Calculated properties

Crystal  Symmetry  Theory  Heat of formation [eV/atom]
BaCuGaSi2  I-4m2  PET-OMat-S (machine-learned potential)  -0.28